AlIn3Sb2Bi2 [Fmm2], +1% uniaxial strain along [010] | DFT-PBE | lattice parameter a 9.610 angstrom | cell length b 9.777 angstrom | lattice parameter c 10.11 angstrom | ρ_calc 7.223 g/cm³ | average nearest-neighbour interatomic distance 2.955 angstrom | minimum first-shell distance around Al 2.844 angstrom